DFT results

hybrid DFT (HSE06) predicts that a vacancy of Hf next to a vacancy of O in monoclinic HfO2 (space group P21/c) (charge -1, spin 1/2, on the O site with 3 Hf at a mean 2.08 Å, about C1 symmetry, nucleus: Hf with 7 O at 2.01 to 2.26 Å, 2.12 Å from the atom with the most spin) (remark: this charge is never the stable one; the isotropic part lacks core polarization) has a smallest-magnitude principal value of the ¹⁷⁷Hf hyperfine tensor of -20.9 MHz, a ¹⁷⁷Hf A-tensor eigenvalue of intermediate magnitude of -21.6 MHz and a largest-magnitude principal value of the ¹⁷⁷Hf hyperfine tensor of -24.0 MHz.